Computed values

When the V$_{Al}$ defect in w-aluminum nitride (charge 0, spin 3/2, about C3v symmetry, nucleus: N with 4 Al at 1.88 to 1.91 Å, 5.04 Å from the atom with the most spin, mean of 3 alike) is calculated with DD-PBE0 on HSE06 geometries, the isotropic ¹⁴N hfcc is 0.73 MHz, the ¹⁴N anisotropic hyperfine constant b (A∥ = a + 2b) is 0.51 MHz, the C$_Q$(¹⁴N) is 0.09 MHz and the spin-up minus spin-down electron count in the atom's Voronoi cell is 0.025 electrons.
We ran HSE on the Ge$_{N}$ defect in beta-silicon nitride (charge -2, spin 1/2, on the N site with 3 Si at a mean 1.74 Å, about Cs symmetry, nucleus: N with 3 Si at 1.71 to 1.74 Å, 4.5 Å from the atom with the most spin, mean of 2 alike) (remark: this charge is never the stable one) and found that its isotropic ¹⁴N hfcc is 5.50 MHz, its ¹⁴N anisotropic hyperfine constant b (A∥ = a + 2b) is 0.31 MHz, its C$_Q$(¹⁴N) is -2.09 MHz, its η is 0.24, its spin-up minus spin-down electron count in the atom's Voronoi cell is 0.008 electrons and its s-orbital spin population in the atom's PAW sphere is 0.002 electrons.
We ran PBEsol on HSE06 geometries on the N$_{O}$ defect in orthorhombic Si$_2$N$_2$O (disilicon dinitride oxide) (Cmc2$_1$) (charge +1, spin 1, about Cs symmetry, nucleus: N with 3 Si at 1.69 to 1.74 Å, 2.73 Å from the atom with the most spin, mean of 2 alike) (remark: HSE06, which gave the structure, may spread the hole too far) and found that its isotropic ¹⁴N hfcc is 3.46 MHz, its ¹⁴N anisotropic hyperfine constant b (A∥ = a + 2b) is 2.87 MHz, its C$_Q$(¹⁴N) is -1.38 MHz and its spin-up minus spin-down electron count in the atom's Voronoi cell is 0.108 electrons.
We ran PBEsol on HSE06 geometries on Ga on N's site in wurtzite GaN (P63mc) (charge 0, spin 1, about C3v symmetry, nucleus: N with 4 Ga at 1.91 to 1.96 Å, 3.28 Å from the atom with the most spin, mean of 3 alike) and found that its isotropic ¹⁴N hfcc is 1.13 MHz, its ¹⁴N anisotropic hyperfine constant b (A∥ = a + 2b) is 0.39 MHz, its C$_Q$(¹⁴N) is -0.86 MHz and its spin-up minus spin-down electron count in the atom's Voronoi cell is 0.016 electrons.